Calculated properties

Formula & System & Method & Remark & Result \\
\hline
bare W(110) surface & reaction Hf(MeCp)2Me(OMe) → C14H19HfO* + H* (by C-H scission; Hf(MeCp)2Me(OMe) = methoxo(methyl)bis(methylcyclopentadienyl)hafnium) at a full inhibitor layer of 3-hexyne (bound by hexyne → C6H9* + ½ H2; 3.4 per nm²), 1.48 nm² surface unit cell, gas-phase pressure of 10 Pa & transition-state theory on r2SCAN+rVV10 & not checked against measurements; with estimated vibrations & Arrhenius activation energy of the reaction from the adsorbed state (250 °C) 1.72 eV; log10 of the prefactor of the reaction from the adsorbed state in s⁻¹ (250 °C) 10.7; log10 of the rate constant of the reaction from the adsorbed state in s⁻¹ (250 °C) -5.9; log10 of the reaction probability per collision (250 °C) -18.6 \\
non-crystalline Al$_2$O$_3$ with 7.2 surface OH groups per square nanometer & reaction O-H* + MoO2Cl2 → O-MoO2Cl* + HCl at a full inhibitor layer of benzotriazole (bound by benzotriazole + OH* → C6H4N3* + H2O; 3.6 per nm²), 1.11 nm² surface unit cell, gas-phase pressure of 10 Pa & transition-state theory on optB88-vdW//r2SCAN+rVV10 & not checked against measurements; one patch of a glass that a learned potential made; the slab has a lower form; with estimated vibrations & Arrhenius activation energy of the reaction from the adsorbed state (400 °C) 1.38 eV; log10 of the rate constant of the reaction from the adsorbed state in s⁻¹ (400 °C) 1.0; log10 of the reverse rate constant in s⁻¹ (400 °C) 8.9; Arrhenius activation energy of desorption of the gaseous product (400 °C) 0.53 eV; log10 of the rate constant of desorption of the gaseous product in s⁻¹ (400 °C) 12.1; log10 of the reaction probability per collision (400 °C) -12.0 \\